Simulation summary

HfO2 (Pca21, No. 29), N substitutional on O, charge +2, spin 1/2, on the O site with 3 Hf at a mean 2.10 Å, about C1 symmetry, nucleus: Hf with 7 O at 2.08 to 2.28 Å, 3.08 Å from the atom with the most spin / r2SCAN on HSE06 geometries (remark: the electron may be partly the host's own; the isotropic part lacks core polarization) / isotropic hyperfine coupling constant of ¹⁷⁷Hf: 22.5 MHz / dipolar ¹⁷⁷Hf hyperfine coupling constant T (A∥ = a_iso + 2T): 2.39 MHz